Calculated properties

At the HSEsol level, Zr2AlN (C2/m, no. 12) shows a calculated E_gap of 0.00 eV.
At the DFT (r2SCAN) level, a neutral Mo-on-Ni antisite in MoCo2Ni (I4/mmm) (32-atom cell, from the pure elements) (remark: doubtful: the cells may differ in a second way, such as a distortion that only some of them made, so their differences needn't come from the stated change) shows a defect formation enthalpy ΔH_f of 0.61 eV.
According to hybrid DFT (HSE06), S replacing Br (next to 2 Ca) in Rb2CaBr4 (C2/m, no. 12) (1 of 20 replaced) has a calculated maximum gap around the Fermi energy of 2.808 eV, a calculated occupied-unoccupied gap of 2.329 eV and a M_tot per cell of 1 μ_B.
According to DFT (r2SCAN), Sn replacing Sb (site 2 of 7) in Al8AsSb7 (P3m1, no. 156) (1 of 21 replaced) has a calculated occupied-unoccupied gap of 0.000 eV and a calculated maximum gap around the Fermi energy of 0.380 eV.